- Mg2ZrPt9 (P4/mmm): PBEsol density of electronic states g(E) within roughly 0.4 eV on either side of the Fermi level 0.678 states/eV per atom
- YSi2 (yttrium disilicide) (Fddd): r2SCAN density of electronic states g(E) within roughly 0.4 eV on either side of the Fermi level 0.380 states/eV per atom
- Au9In3Bi2Sb (R3): PBEsol density of electronic states g(E) within roughly 0.4 eV on either side of the Fermi level 0.348 states/eV per atom
- FrGaP (Immm), neutral Ga-on-P antisite, 30-atom cell: HSE06 density of electronic states g(E) within roughly 0.4 eV on either side of the Fermi level 0.141 states/eV per atom